Simulation summary

When a slab model of the orthorhombic Pca21 HfO2 (101) surface (free-standing, 8 cation layers) (polar along c, each face carrying 3 HF per 36 Å² surface cell) is calculated with r2SCAN+rVV10 (remark: not checked against measurements; includes the effect of the field from its faces' net charge; it may have no barrier to the lower form; only metastable), the excess stress per surface in the direction of the 5.01 Å cell edge (positive values tensile) is -0.63 N/m, the half the slab's total excess 2D stress perpendicular to the 5.01 Å lattice vector (tensile positive) is 0.00 N/m and the excess shear stress per face along the 5.01 Å cell edge (absolute value) is 0.56 N/m.